Simulation summary

Crystal  Case  Theory  Remark  2D density of Al(film)···Pt(electrode) close contacts [per nm²]  Shortest contact distance between film Al and electrode Pt atoms [Å]  ⟨d⟩ of Al(film)–Pt(electrode) contacts [Å]  2D density of Sc(film)···Pt(electrode) close contacts [per nm²]  Shortest contact distance between film Sc and electrode Pt atoms [Å]  ⟨d⟩ of Sc(film)–Pt(electrode) contacts [Å]
wurtzite-phase Al0.67Sc0.33N(0001) layer between two platinum (111) contacts held at the same potential  8 cation planes thick, ordered alloy with zigzag chains of the rarer cation, fcc Pt strained to fit the film, abrupt single-domain model, at the interface that the polarization points toward  r2SCAN+rVV10  not checked against measurements  7.2  2.53  2.54  14.5  2.70  3.13